Computed values

crystal  space group  method  Ba RMS displacement per axis at 298 K [Å]  Ag RMS displacement per axis at 298 K [Å]
BaAg  Pnma  r²SCAN  0.141  0.149